| Formula | Method | Remark | Result |
|---|---|---|---|
| MgI2 on HfNCl | r²SCAN+rVV10 with HSE06 band edges | - | conduction band offset (MgI2 relative to HfNCl) 1.63 eV |
| MoTeSe/MoSSe vdW heterojunction | r²SCAN+rVV10 with HSE06 band edges | - | conduction band offset (MoTeSe relative to MoSSe) -0.510 eV |
| YOBr on MoSTe | r²SCAN+rVV10 with HSE06 band edges | - | conduction band offset (YOBr relative to MoSTe) 1.07 eV |
| PtS2/PdSe2 vdW heterojunction | r²SCAN+rVV10 with HSE06 band edges | - | conduction band offset (PtS2 relative to PdSe2) -0.451 eV |
| MoSe2/BiBrTe vdW heterojunction | r²SCAN+rVV10 with HSE06 band edges | - | conduction band offset (MoSe2 relative to BiBrTe) 0.676 eV |
| HfS3/In2Se3-oct vdW heterojunction | r²SCAN+rVV10 with HSE06 band edges | - | conduction band offset (HfS3 relative to In2Se3-oct) 0.733 eV |
| PtSSe/Mo0.25W0.75Te2 vdW heterojunction | r²SCAN+rVV10 with HSE06 band edges | - | conduction band offset (PtSSe relative to Mo0.25W0.75Te2) -0.262 eV |
| PtTeS on BiOI | r²SCAN+rVV10 with HSE06 band edges | - | conduction band offset (PtTeS relative to BiOI) -0.400 eV |
| HfS2/Mo0.5W0.5Se2 vdW heterojunction | r²SCAN+rVV10 with HSE06 band edges | - | conduction band offset (HfS2 relative to Mo0.5W0.5Se2) -1.16 eV |
| HfS3/HfNCl vdW heterojunction | r²SCAN+rVV10 with HSE06 band edges | - | conduction band offset (HfS3 relative to HfNCl) -0.515 eV |
| GeI2/PdS2 vdW heterojunction | r²SCAN+rVV10 with HSE06 band edges | - | conduction band offset (GeI2 relative to PdS2) 0.371 eV |
| ZrSSe on PtTe2 | r²SCAN+rVV10 with HSE06 band edges | unreliable, as it has next to no gap | conduction band offset (ZrSSe relative to PtTe2) -0.673 eV |
| TeO2 on WSeTe | r²SCAN+rVV10 with HSE06 band edges | - | conduction band offset (TeO2 relative to WSeTe) 0.198 eV |
| CdBr2/GaSe vdW heterojunction | r²SCAN+rVV10 with HSE06 band edges | - | conduction band offset (CdBr2 relative to GaSe) -0.176 eV |
| BN/MgAl2Se4 vdW heterojunction | r²SCAN+rVV10 with HSE06 band edges | - | conduction band offset (BN relative to MgAl2Se4) 2.17 eV |
| MgCl2/MoO3 vdW heterojunction | r²SCAN+rVV10 with HSE06 band edges | - | conduction band offset (MgCl2 relative to MoO3) 4.83 eV |